Crystal & Space group & Case & Theory & Remark & Result \\
\hline
amorphous InGaZnO$_4$ cooled from the melt at 270 K/ps & - & O atom (bonded to 3 In at 2.01 to 2.08 Å), defect-free, quenched sample 2 & HSE06 on r2SCAN geometries & such values missed their lab check; a learned potential made the glass & C_Q (e²qQ/h) of ¹⁷O 5.91 MHz \\
reaction of SiHCl$_3$ with HCOOH to form SiCl$_3$OCHO and H$_2$ in the gas phase & - & - & ωB97X-D3(BJ) & - & Δ‡S at 298 K and 1 bar (singlet PES, referenced to separated reactants) -160.2 J/(mol K); zero-point energy correction to the activation enthalpy from separated reactants (singlet pathway) -4.0 kJ/mol \\
a-In–Ga–Zn–O with cation ratio In:Ga:Zn = 5:1:3 & - & O atom (bonded to 3 In and 1 Zn; 2.66 Å from the defect) at interstitial H (charge -1; as H on metal; nearest metals Zn at 1.7 Å, In at 1.7 Å, Zn at 2.5 Å, In at 3.1 Å and In at 3.3 Å) & HSE06 on r2SCAN geometries & such values missed their lab check; a learned potential made the glass; usually not the lowest form at this charge & C_Q (e²qQ/h) of ¹⁷O -1.31 MHz \\
the asymmetric 61.9° grain boundary (1 -5 5)/(-7 -1 1) (Σ17) in CsCl-type IrAl & - & - & PBEsol & not checked against measurements & interfacial energy of the grain boundary 1.6 J/m2 \\
P21/c monoclinic phase of ZrO$_2$ with Ba dopants at 6.25% of cation sites and charge-neutralizing O vacancies at 3.12% of sites & - & clamped to the polar phase's (111) plane at 0% biaxial strain, in its own lowest orientation, one quasi-random Zr30Ba2O62 cell & r2SCAN & not checked against measurements; the monoclinic phase is strongly distorted & shortest cell edge in the pseudocubic setting 4.968 Å; b$_{pc}$ (a$_{pc}$ ≤ b$_{pc}$ ≤ c$_{pc}$) 5.155 Å; longest pseudocubic lattice constant 5.333 Å \\
Mn–Pt pair (neutral atoms, isolated) & - & lowest electronic state found, spin-unrestricted & scalar-relativistic PBE0 & unlike r2SCAN's & 2M_S at R = 1.4 Å 3 \\
reaction Ru(tmm)(CO)3* → Ru(CO)3* + tmm* on Ru(0001) precovered with 7.5 NH per nm² & - & 1.59 nm² cell, tmm: trimethylenemethane & rev-vdW-DF2 & this method missed its lab check on clean surfaces' barriers; the barrier may be too high, as the path starts above the reactants' lowest state; DFT didn't follow the whole path; the clean surface's value is doubtful; it binds differently on the clean surface & ΔE$_a$,app (covered − clean), with gas-phase reference states 2.01 eV \\
bare Ir(111) & - & C atom (bonded to H and 2 C, and to Ir of the surface) of intact adsorbed hexafluoroacetylacetone (enol), coverage 0.98 per nm² & r2SCAN ΔSCF on r2SCAN+rVV10 geometries & not checked against measurements & core-level C 1s binding-energy shift (relative to C bonded to H and 2 C in gaseous Hhfac, after adding the adsorbate-free surface's work function) -1.87 eV; initial-state part of the C 1s shift (relative to C bonded to H and 2 C in gaseous Hhfac, after adding the adsorbate-free surface's work function) 1.12 eV; final-state (screening) part of the C 1s shift (relative to C bonded to H and 2 C in gaseous Hhfac, after adding the adsorbate-free surface's work function) -2.99 eV \\
the gas-phase dissociative electron attachment e⁻ + SnMe(NH2) → SnMe⁻ + NH2 & - & - & PBE0-D3(BJ)//ωB97X-D3(BJ) & not checked against measurements & thermochemical threshold E$_{th}$(0 K) 2.21 eV \\
hydroxylated m-HfO$_2$(-111) with 2.3 terminal and 2.3 bridging OH groups per nm² & - & band of the skeletal bend at CH bonded to two C (mixed with the skeletal bend at C bonded to two C and N; the 2nd highest in wavenumber of 3 such; 2 modes per cell) at the reacting site after the step OH* + aniline → NHPh* + H2O, 1.3 nm² cell & r2SCAN+rVV10 & the product may have lower forms & contribution of the assigned motion to the band 38 % \\
methylated amorphous SiO2 (a model of SiOCH), with 2.8 Si-CH3 and 1.4 OH per nm² & - & reaction O-H* + Ru(chd)(CO)3 → O-Ru(CO)3(chd·H)* (Ru(chd)(CO)3 = tricarbonyl(1,3-cyclohexadiene)ruthenium) at a full inhibitor layer of butylphosphonic acid (bound by BuPO3H2 + OH* → PC4H10O3* + H2O; 0.7 per nm²), 1.45 nm² cell & ωB97M-V//r2SCAN+rVV10 & not checked against measurements; one patch of a glass that a learned potential made; the slab may have a lower form & ΔE$_{rxn}$ (separated reactants → adsorbed products) 1.51 eV \\
the gas-phase dissociative electron attachment e⁻ + CoHCl → CoH⁻ + Cl & - & - & PBE0-D3(BJ)//ωB97X-D3(BJ) & not checked against measurements; a ground state's spin is unsure & thermochemical threshold E$_{th}$(0 K) 3.39 eV \\
SiF adsorbate on W(110) & - & - & RPBE//rev-vdW-DF2 & the same calculation in rev-vdW-DF2 missed its lab check & E$_{form}$ (ref. HF(g), SiH$_4$(g), H$_2$(g)) -2.41 eV \\
reaction Ti(CH3CH(CH2)CH3)(N(CH3)2)2Cl* → Ti(CH3C(CH2)CH3)(N(CH3)2)2Cl* + H* on Al-terminated γ-TiAl(110) & - & - & rev-vdW-DF2 & this method puts whole depositions too far uphill & reaction energy with each species adsorbed separately 0.06 eV \\
gas-phase reaction MoCl(NMe2)4 → Mo(NMe2)4 + Cl & - & - & a collision-limit estimate on r2SCAN-D4//PBE0-D3(BJ) & not checked against measurements; the functionals disagree widely & common logarithm of an upper bound on the high-pressure-limit rate constant in s⁻¹ at 200 °C -20.1; common logarithm of an upper bound on the high-pressure-limit rate constant in s⁻¹ at 300 °C -13.9; common logarithm of an upper bound on the high-pressure-limit rate constant in s⁻¹ at 400 °C -9.6 \\
zinc-blende GaP & F-43m & interstitial Ta & HSE06 & a lower state may be missing; spin-orbit coupling matters here, and is left out; less sure for a partly filled d or f shell; this method missed its lab check & (+2/+1) level relative to the valence band maximum 1.01 eV; (+2/+1) level's depth below the conduction band minimum 1.25 eV; (+1/0) level relative to the valence band maximum 1.47 eV; donor ionization energy (+1/0) 0.79 eV; acceptor ionization energy (0/-1) 1.94 eV; (0/-1) level's depth below the conduction band minimum 0.32 eV \\
Kr–Bi pair (neutral atoms, isolated) & - & lowest electronic state found, relative to the separate atoms & scalar-relativistic PBE0 & not checked against measurements; lacks spin-orbit coupling, which matters here & potential energy of interaction with the atoms 1.1 Å apart 185.0 eV; potential energy of interaction with the atoms 1.2 Å apart 125.4 eV; potential energy of interaction with the atoms 1.3 Å apart 86.45 eV; potential energy of interaction with the atoms 1.4 Å apart 60.25 eV; potential energy of interaction with the atoms 1.5 Å apart 42.25 eV; potential energy of interaction with the atoms 1.6 Å apart 29.74 eV \\
one added water molecule (whole or as two hydroxyls) in amorphous In-Zn oxide (In:Zn = 1:3) & - & at a site beside a void where it rests at charge 0 as two hydroxyls, with O bonded to Zn at 2.00 Å, Zn at 2.02 Å, Zn at 2.04 Å, and O bonded to In at 2.16 Å, Zn at 2.21 Å, Zn at 2.26 Å & HSE06 & a learned potential made the glass; not checked against measurements, and a related check on crystals missed; one site in one model & total energy of the two-hydroxyl configuration minus that of the molecular configuration -0.31 eV \\
reaction Mo((CH3)3CN)2(C2H5)Cl* + H* → Mo((CH3)3CN)2Cl* + C2H6* on Mo(110) & - & - & harmonic transition-state theory on r2SCAN+rVV10//rev-vdW-DF2 & the same calculation in rev-vdW-DF2 missed its lab check on barriers; the barrier may be far too high, as the path may not begin at the reactant's lowest pose & 300 °C reverse rate constant per site at unit coverages, log10(k/s⁻¹) 4.2 \\
Mg-doped polar orthorhombic ZrO$_2$ (Pca2₁) with Mg on 9.38% of cation sites and charge-compensating vacancies on 4.69% of O sites & - & stress-free, one quasi-random Zr29Mg3O61 cell, single domain, axis 1 the long one and 3 along the polarization as counted from fluorite & HSE06 & not checked against measurements; a more distorted form of the stress-free polar phase is lower; functionals disagree widely & e33 -0.47 C m⁻² \\
O vacancy in the vicinity of the a-SiO$_2$/a-Al$_2$O$_3$ interface & - & 1.4 Å into the amorphous SiO2 from interface 2, at a site bonded to 1 Al + 1 Si & HSE06 & one site in one model; shallow levels aren't counted & equilibrium trap charge state with E$_F$ at E$_v$ of a-Al$_2$O$_3$ 2 e; equilibrium charge state at E$_F$ = E$_C$ in a-Al$_2$O$_3$ 0.00 e \\
amorphous indium gallium zinc oxide (In:Ga:Zn = 1:4:1 in atomic ratio) with interstitial hydrogen & - & 174-atom sample no. 7 & HSE06 + transition-state theory with r2SCAN prefactors & a learned potential made the glass; the activation energy is too high, to judge by measurements & log₁₀(D / cm² s⁻¹) in charge state +1 at 100 °C -18.7; log₁₀(D / cm² s⁻¹) in charge state +1 at 200 °C -15.2; log₁₀(D / cm² s⁻¹) in charge state +1 at 300 °C -12.9; log₁₀(D / cm² s⁻¹) in charge state +1 at 400 °C -11.3 \\
otherwise H-passivated Si(111) surface & - & reaction GaCl3(g) → GaCl2* + Cl* (dissociative adsorption) at two neighbouring top atoms (bare Si and bare Si), 1.15 nm² cell & r2SCAN+rVV10 & this method missed its lab check on barriers; no saddle was found & E$_a$ from the start of the path 0.00 eV \\
gas-phase reaction CoCp(CO)2 + Si(NH2)4 → Co(NHSi(NH2)3)(CO)2 + CpH & - & second reactant: a molecular model of an amino group; surface modeled: silicon nitride & r2SCAN-D4//ωB97X-D3(BJ) & not checked against measurements; the new group bends back onto the metal, which a surface may not allow; a ground state's spin is unsure & heat of reaction ΔH at 298 K 140.5 kJ/mol \\
the reaction Ni(cyclo[CCHCHCHCH])* → Ni* + cyclo[CCHCHCHCH]* on Al/Ni-terminated NiAl(110) & - & - & harmonic transition-state theory on r2SCAN+rVV10//rev-vdW-DF2 & the same calculation in rev-vdW-DF2 missed its lab check on barriers; no saddle was found on the path & 200 °C forward rate constant, log10(k/s⁻¹) 3.0; 300 °C forward rate constant, log10(k/s⁻¹) 5.0; 400 °C forward rate constant, log10(k/s⁻¹) 6.4; 300 °C reverse rate constant per site at unit coverages, log10(k/s⁻¹) 10.8 \\
the gas-phase dissociative electron attachment e⁻ + AsHMe2 → AsHMe⁻ + CH3 & - & - & CCSD(T)//ωB97X-D3(BJ) & not checked against measurements & thermochemical threshold E$_{th}$(0 K) 1.75 eV \\
the gas-phase reaction GeMe3(NEt2) → GeMe2(NEt2) + Me & - & - & a collision-limit estimate on PBE0-D3(BJ) & not checked against measurements & common logarithm of an upper bound on the high-pressure-limit rate constant in s⁻¹ at 200 °C -15.7; common logarithm of an upper bound on the high-pressure-limit rate constant in s⁻¹ at 300 °C -9.8; common logarithm of an upper bound on the high-pressure-limit rate constant in s⁻¹ at 400 °C -5.6 \\
Ba–Ta pair (neutral atoms, isolated) & - & lowest electronic state found, head-on collision, by centre-of-mass energy & scalar-relativistic CCSD(T) & not checked against measurements; lacks spin-orbit coupling, which matters here; less sure, as one determinant describes the pair poorly & minimum internuclear distance at a collision energy of 1 eV 2.229 Å; minimum internuclear distance at a collision energy of 3 eV 2.057 Å; minimum internuclear distance at a collision energy of 10 eV 1.826 Å \\
pristine (001) facet of C54-type TiSi$_2$ & - & Si atom (bonded to H and 3 Cl) of intact adsorbed SiHCl3, coverage 0.64 per nm² & PBEsol ΔSCF on r2SCAN+rVV10 geometries & not checked against measurements; the thin slab distorts; the surface is metastable, as it has a lower form; at best metastable, as a reacted form is lower & Si 2p3/2 XPS chemical shift with respect to Si bound to H and 3 Cl in gas-phase SiHCl$_3$, aligned to the vacuum level by adding the adsorbate-free surface's work function -2.58 eV \\
net reaction Ni(CO)$_4$(g) + Si$_2$H$_6$(g) = NiSi$_2$(s) + 4CO(g) + 3H$_2$(g) & - & - & rev-vdW-DF2 & this method missed its lab check, putting depositions too far uphill & reaction energy (electronic) 1.30 eV; reaction Gibbs energy at 200 °C with all gaseous species at partial pressures of 1 bar -1.85 eV; reaction Gibbs energy at 300 °C with all gaseous species at partial pressures of 1 bar -2.44 eV; reaction Gibbs energy at 400 °C with all gaseous species at partial pressures of 1 bar -3.03 eV \\
substrate-free Hf$_{0.5}$Zr$_{0.5}$O$_2$ film 2 cation layers thick, cut parallel to the (001) plane of the tetragonal P42/nmc crystal & - & indexed on a 3.6 × 3.6 × 5.2 Å cell, Hf and Zr in alternate planes, with 2 H2O taken up on each face per 26 Å² cell & r2SCAN+rVV10 & not checked against measurements; the film left that phase as it relaxed, and what it became depends on the search & CN_eff (cation layer 1 from the surface, two-face average) 7.4 \\
Al$_2$O$_3$ (aluminium oxide) & R-3c, No. 167 & cleavage along the (0001) plane, corundum-type structure & r2SCAN & this method missed its lab check; leaves out plastic flow and lattice trapping & ideal brittle (Griffith) fracture toughness under mode I loading 1.30 MPa m^0.5 \\